{"formula": "polar Pca2₁ Hf₀.₅Zr₀.₅O₂ containing Er on 6.25% of cation sites together with compensating O-site vacancies on 1.56% of O sites", "case": "in-plane cell vectors of the polar phase's (001) plane scaled by -2% biaxial strain, own orientation of lowest energy, one special quasi-random Hf₁₅Zr₁₅Er₂O₆₃ cell", "xc": "r2SCAN+rVV10", "effective coordination number of Er": 6.3, "mean Er bond length [Å]": 2.246, "effective coordination number of Hf": 6.7, "mean Hf bond length [Å]": 2.129, "effective coordination number of Zr": 6.6, "mean Zr bond length [Å]": 2.139}
{"formula": "MoSSe bilayer (SMoSe/SeMoS from the bottom) with AbA AbA registry", "case": "biaxially strained by +2%, stacking written from the bottom layer up, anion sites capitalized", "xc": "HSE06-D3(BJ) on r2SCAN+rVV10 geometries", "remark": "not checked against measurements; sensitive to the layer spacing, which this method didn't relax", "total energy relative to the AbA BcB configuration [meV per unit cell]": 129.85}